First-principles data

Calculations on LaRh₃Si₂ (space group Imma) (at the r2SCAN equilibrium geometry, lattice constants ordered c < a < b) with r2SCAN yield a mean Fermi velocity of 5.64 ×10⁵ m/s.

Calculations on LaPt2Ge2 (space group P4/nmm) (r2SCAN structure) with r2SCAN yield a mean Fermi velocity of 5.70 ×10⁵ m/s.

Calculations on fcc Tl (cell and coordinates from the r²SCAN meta-GGA) with LAK (remark: the lattice has imaginary phonons at 295 K in one or more functionals) yield a mean Fermi velocity of 12.8 ×10⁵ m/s.

With r2SCAN + spin-orbit coupling, we obtain for WC-type MoC (cell and coordinates from the r²SCAN meta-GGA) a mean Fermi velocity of 6.09 ×10⁵ m/s.

With r2SCAN + spin-orbit coupling, we obtain for Lu₂Ni₂In (space group Cmmm) (at the r2SCAN equilibrium geometry, lattice constants ordered c < a < b) a mean Fermi velocity of 5.94 ×10⁵ m/s.

Calculations on MnP-type PdSi (space group Pnma) (r2SCAN structure, axes b < a < c) with r2SCAN + spin-orbit coupling yield a mean Fermi velocity of 8.33 ×10⁵ m/s.

With r2SCAN, we obtain for ZrCuSn (space group Pnma) (r2SCAN structure, axes b < a < c) a mean Fermi velocity of 4.50 ×10⁵ m/s.

With HSE06, we obtain for A15 Mo₃Ga (space group Pm3̄n) (cell and coordinates from the r²SCAN meta-GGA) a mean Fermi velocity of 5.98 ×10⁵ m/s.